bare (100) face of TiN, reaction Ru(tmm)(CO)3 → Ru(tmm)(CO)2* + CO* (Ru(tmm)(CO)3 = tricarbonyl(trimethylenemethane)ruthenium) at a full inhibitor layer of 1,3-dimethylimidazol-2-ylidene (bound by IMe → C5H7N2* + ½ H2; 3.4 per nm²), less one molecule per cell,, simulation cell cross-section 1.78 nm²
functional: r²SCAN+rVV10
remark: not checked against measurements; its electronic state is in doubt
ΔE_rxn (separated reactants → adsorbed products): -0.15 eV

clean Ru(0001), reaction HfCl4 → HfCl3* + Cl* at a full inhibitor layer of 1,3-diisopropylimidazol-2-ylidene (bound by IiPr → C9H15N2* + ½ H2; 1.9 per nm²), simulation cell cross-section 1.57 nm²
functional: r²SCAN+rVV10
remark: not checked against measurements; the inhibitors move aside, over an unknown barrier
ΔE_rxn (separated reactants → adsorbed products): -0.93 eV

bare W(110), reaction MoO2Cl2 → MoO2Cl* + Cl* at a full inhibitor layer of butanethiol (bound by BuSH → C4H9S* + ½ H2; 6.1 per nm²), 1.48 nm² cell
functional: r²SCAN+rVV10
remark: not checked against measurements; the inhibitors move aside, over an unknown barrier
ΔE_rxn (separated reactants → adsorbed products): -1.21 eV

amorphous Si3N4 surface with 4.3 NH2 nm⁻² and 4.3 NH nm⁻², reaction N-H* + Ru(EtCp)2 → N-Ru(EtCp)* + EtCpH (Ru(EtCp)2 = bis(ethylcyclopentadienyl)ruthenium) at a full inhibitor layer of 1,2-ethanedithiol (bound by ethanedithiol + NH2* → C2H5S2* + NH3; 3.4 per nm²), less one molecule per cell,, simulation cell cross-section 1.16 nm²
functional: optB88-vdW//r²SCAN+rVV10
remark: not checked against measurements; its edge-sharing tetrahedra may be unusually reactive; one patch of a glass that a learned potential made; the reference layer relaxed to a lower form; the slab has a lower form
ΔE_rxn (separated reactants → adsorbed products): 1.00 eV